Simulation summary

r2SCAN gives TiNi4Zn2Ge (P4/mmm) (P4/mmm order with 100% unlike pairs) a volume of 12.1 Å³/atom. PBEsol gives Al₂Pu (Fd3̄m, #227) (remark: not the ground state) a volume of 19.2 Å³/atom.